DFT results

TlPb3Er3Te8 (space group R-3m) (temperature: 300) was studied in Boltzmann equation in PET-OMat, on a structure that the potential relaxed and DFT didn't, where its mean width of the phonons, as a share of their frequency, at 300 K by the Boltzmann equation in a learned potential equals 16.7 %.

YSc3O6 (space group Ia-3) (temperature: 300) was studied in Boltzmann equation in PET-MAD, on a structure that the potential relaxed and DFT didn't, where its mean width of the phonons, as a share of their frequency, at 300 K by the Boltzmann equation in a learned potential equals 1.7 %, its share of the lattice thermal conductivity that is tunnelling between modes at 300 K by the Boltzmann equation in a learned potential equals 12 % and its share of the heat-carrying phonons' scattering that is by four-phonon collisions at 300 K by the Boltzmann equation in a learned potential equals 2 %.

Rb2NaTaO4 (space group Pc) (temperature: 300) was studied in Boltzmann equation in PET-MAD, on a structure that the potential relaxed and DFT didn't, where its mean width of the phonons, as a share of their frequency, at 300 K by the Boltzmann equation in a learned potential equals 15.1 %.